At the r2SCAN+rVV10 level, KLaO6Ti2 [#38] (+1.2% shear strain between [001] and [100]) (remark: doubtful) shows a direction-averaged hole mass mh (harmonic mean) of 1.270 m₀.
At the DFT (PBE) level, sibirskite (BCaHO3) (+1% biaxial strain in the (001) plane) (remark: doubtful) shows a direction-averaged hole mass mh (harmonic mean) of 2.977 m₀.